First-principles data

According to rSCAN, Zr2Al in I4/mcm (+1.5% uniaxial strain along [100]) has a near-Fermi-level density of states (DOS, window half-width ≈ 0.2 eV) of 1.072 states/eV per atom. At the r²SCAN level, PbCoCu₂O₄ in P4/mmm, tetragonal shows a near-Fermi-level density of states (DOS, window half-width ≈ 0.2 eV) of 0.379 states/eV per atom, a spin polarisation of the electronic states near the Fermi level of -45.96 %, a single-crystal elastic constant C11 of 180.4 GPa, a single-crystal elastic constant C12 of 223.8 GPa, a single-crystal elastic constant C13 of 37.24 GPa and a single-crystal elastic constant C33 of 68.70 GPa. According to r²SCAN, Si₄Ge₃C in Cm, monoclinic has an average distance between Ge and its 4 nearest neighbours of 2.347 Å and an average distance between C and its 4 nearest neighbours of 2.059 Å. According to PET-MAD-S 1.6 (machine-learned potential), MgHf₂Sn in P4/mmm, tetragonal has a frequency of the lowest Γ-point optical mode (negative values denote imaginary frequencies) of 120.9 cm⁻¹. At the GGA-PBEsol level, tetragonal perovskite strontium hafnium oxide (+1.5% biaxial strain in the (110) plane, other dimensions held) shows a frequency of the lowest Γ-point optical mode (negative values denote imaginary frequencies) of -73.44 cm⁻¹, a mean clamped-ion dielectric constant of 4.481 and a polarization-averaged long-wavelength refractive index of 2.117. According to rVV10, TaNbGe in I4mm, tetragonal has a near-Fermi-level density of states (DOS, window half-width ≈ 0.2 eV) of 0.534 states/eV per atom and a mean magnitude of the group velocity on the Fermi surface of 4.717 10⁵ m/s. At the GGA-PBEsol level, Ba₃InO in Pm3̄m, cubic shows a formation energy of -1.3 eV per atom. At the rVV10 level, Sr₂TeBr₂ in R3̄m, rhombohedral shows a m_e* of 0.56 m₀. At the PET-MAD-S 1.6 (machine-learned potential) level, Zr2InS in R3m (remark: doubtful: it relaxed to a cell whose proportions differ from the given one's by over 8%) shows a frequency of the lowest Γ-point optical mode (negative values denote imaginary frequencies) of 70.91 cm⁻¹. According to HSE, Zr₂NiAs₄ in P4̄m2, tetragonal has a bulk modulus K of 134 GPa. According to GGA-PBEsol, BAl₄Sb₅ in Cm, monoclinic (remark: doubtful) has a mean clamped-ion dielectric constant of 13.23 and a polarization-averaged long-wavelength refractive index of 3.637. According to MACE-MPA-0 (machine-learned potential), Zr₆InGa₂N₃ in C2/m, monoclinic (on the lattice of Zr6AlGa2N3) has a frequency of the lowest Γ-point optical mode (negative values denote imaginary frequencies) of 75.64 cm⁻¹. According to optPBE-vdW, BaZn₂Al₂ in P4/mmm, tetragonal has a cell volume per atom of 23 Å³/atom. According to TASK, Li₂Mg₂SbBi in P4mm, tetragonal has a hole eff. mass (directional harmonic avg.) of 0.353 m₀. At the GGA-PBEsol level, MgSi₂ in R3̄m, rhombohedral shows a single-crystal elastic constant C13 of 32.70 GPa, a single-crystal elastic constant C33 of 106.9 GPa, a single-crystal elastic constant C44 of 27.70 GPa, a Poisson's ratio (Hill) of 0.262, a polycrystalline longitudinal elastic wave velocity v_l of 7.099 km/s and an aggregate shear-wave velocity V_S of 4.032 km/s. When Cd0.75Hg0.25Te (alloy, F-43m) is measured, the optical gap is 1.15 eV (film, electrodeposited as x = 0.72, annealed at 300 C with Hg loss, optical absorption). According to GW (G₀W₀@HSE06), Cd3HgTe4 in R3m (+1.5% uniaxial strain along [1-100]) has a calculated minimum direct band gap of 1.004 eV.